{"formula": "WC-type CTa", "case": "selenium-for-carbon substitution, on 1 of 18 sublattice sites", "xc": "DFT-PBE", "density of states within about 0.4 eV of the Fermi energy [states/eV per atom]": 0.619}
{"formula": "trigonal HfN3Zr2", "sg": "P-3m1, #164", "case": "neutral hafnium-on-zirconium antisite defect (site 2 of 2), 36-atom simulation cell", "xc": "r2SCAN+rVV10", "density of states within about 0.4 eV of the Fermi energy [states/eV per atom]": 0.251}
{"formula": "orthorhombic CHf2Si", "sg": "Pmn21, #31", "case": "bismuth-for-silicon substitution, on 1 of 8 sublattice sites", "xc": "DFT-PBEsol", "density of states within about 0.4 eV of the Fermi energy [states/eV per atom]": 0.467}
{"formula": "tetragonal AuSi3Sr", "sg": "I4mm, #107", "case": "neutral silicon vacancy (5-fold site), 25-atom simulation cell", "xc": "RPBE", "density of states within about 0.4 eV of the Fermi energy [states/eV per atom]": 0.272}
{"formula": "alpha-ThSi2-type LaSi2", "xc": "DFT-PBE", "density of states within about 0.4 eV of the Fermi energy [states/eV per atom]": 0.431}
{"formula": "tetragonal CoFe2Ni", "sg": "P4/mmm, #123", "case": "zinc-for-cobalt substitution, 12.5% Zn-doped", "xc": "DFT-PBE", "density of states within about 0.4 eV of the Fermi energy [states/eV per atom]": 1.093, "DOS spin polarization near E_F [%]": -70.86, "total spin moment per cell [Bohr magnetons]": 60.92, "maximum local spin moment [Bohr magnetons]": 2.739}
{"formula": "NaTlIn2C2", "sg": "P-6m2", "case": "Pb substituting for Tl, 1 in 4", "xc": "WC", "density of states within about 0.4 eV of the Fermi energy [states/eV per atom]": 0.266}
{"formula": "PtPdSi2", "sg": "P21/m", "xc": "DFT-PBE", "density of states within about 0.4 eV of the Fermi energy [states/eV per atom]": 0.272}